DFT results

## transition state for diffusion of N into the Si/Ti-terminated C54-TiSi2(131) surface, axes a < b < c, 1.4 N atoms/nm², between its most stable site up to 2.15 Å deep and that 2.15 to 4.3 Å deep
rev-vdW-DF2 results
frequency ν of the softer of the two N vibrations perpendicular to the diffusion path, host held fixed: 400 cm⁻¹
larger of the two nitrogen normal-mode frequencies transverse to the reaction path with the host immobilized: 687 cm⁻¹

## TS for N penetration into the Al/Ni-terminated NiAl(110) surface, most weakly bound N adatom at a coverage of 10.0 atoms/nm² (7 per cell), the rest remaining adsorbed, between its most stable surface site and its most stable subsurface site within 2.15 Å of the surface
rev-vdW-DF2 results
remark: the layer reconstructs the surface, and other reconstructions may be lower
frequency ν of the softer of the two N vibrations perpendicular to the diffusion path, host held fixed: 508 cm⁻¹
larger of the two nitrogen normal-mode frequencies transverse to the reaction path with the host immobilized: 646 cm⁻¹

## N in a subsurface interstitial site below the Si-terminated (10-11) face of MoSi2 in its hexagonal form, adsorbate density 9.8 N nm⁻² (7/cell), lowest-energy subsurface position of the weakest-bound atom for depths down to 2.15 Å, remaining adsorbates on the surface
rev-vdW-DF2 results
remark: the layer reconstructs the surface, and other reconstructions may be lower; a whole plane shifted sideways, so it may depend on the slab's size
vibrational wavenumber of N in the frozen host (lowest of its three modes): 381 cm⁻¹
median of the three nitrogen vibration frequencies in the rigid-lattice approximation: 571 cm⁻¹
frequency ν of the stiffest of the three localized N modes with the host held fixed: 694 cm⁻¹